Cs4IrO4 (I4/m) by r2SCAN+rVV10 -> energy offset ΔE to the next same-spin valence band 0.59 eV
rhombohedral LiBa₃OsO₆ (R3̄c) by DFT-r2SCAN -> energy offset ΔE to the next same-spin valence band 0.00 eV
Sr4CoTiO8 (Cmmm) by r2SCAN+U -> energy offset ΔE to the next same-spin valence band 0.00 eV
monoclinic ZnFe₂(SeO₃)₄ (Pc) by r2SCAN+U -> energy offset ΔE to the next same-spin valence band 0.05 eV
trigonal KFeMo₂O₈ (P3̄m1) by r2SCAN+U -> energy offset ΔE to the next same-spin valence band 0.01 eV
triclinic Nd₂Mn₃Sb₄S₁₂ (P1̄) by DFT-r2SCAN -> energy offset ΔE to the next same-spin valence band 0.09 eV
cubic potassium manganese trichloride (KMnCl₃) (Pm3̄m) by r2SCAN+U -> energy offset ΔE to the next same-spin valence band 0.00 eV
K3La2USe6 (C2/m) by r2SCAN+rVV10 -> energy offset ΔE to the next same-spin valence band 0.00 eV